According to HSE06 hybrid DFT, CaZnGe (P63/mmc) has a calculated band gap of 0.00 eV.
At the HSE06 hybrid DFT level, C14H14O2S2 (P-1) shows a calculated band gap of 3.74 eV.